{"formula": "C10H10Br2N2Pd", "sg": "C2/m", "case": "-1% biaxial strain in the (100) plane", "xc": "rVV10", "volume [Å³/atom]": 12}
{"formula": "La₃Cu₇Pd₂", "sg": "R-3m", "xc": "optB88-vdW", "remark": "doubtful: it includes the strain energy of another functional's geometry", "formation energy from the elements [eV/atom]": -0.3}